First-principles data

* La2Pt4InPb3 in P-4m2: GGA-PBEsol 589 nm refractive index 2.130, 193 nm refractive index 1.468, optical extinction coefficient at a wavelength of 193 nm 2.176